DFT results

TiTaMoAl (space group Pmmm) | PET-MAD-S 1.6 (machine-learned potential) | energy of formation: -0.21 eV per atom
Ti6InGe (space group P-6m2) | DFT-LDA | energy of formation: -0.33 eV per atom